Compound  System  Theory  (ρλ)_ab [10⁻¹⁶ Ω m²]  ρ_0λ along c [10⁻¹⁶ Ω m²]
full-Heusler LiPd2Ge  -3% [001] uniaxial strain  r2SCAN  7.523  8.560